{"formula": "ZnInGaO4", "sg": "#160", "case": "H_O, ordered model, (1 Ga + 3 Zn)-coordinated O site, charge +1, no free-carrier scattering, 1e20 defects/cm³", "xc": "r2SCAN + T-matrix and Boltzmann transport", "remark": "this method missed its lab check on dopants that give free carriers; the defect's scattering is probably a little low; the real, disordered material conducts heat much less well", "mean phonon-defect scattering rate (0.5 THz) [ns⁻¹]": 0.0076, "mean phonon-defect scattering rate (1 THz) [ns⁻¹]": 0.17}